Task: estimate the r²SCAN result for Ti3In (No. 11).
Answer: largest spin magnetic moment in an atom-centered sphere 0.89 μ_B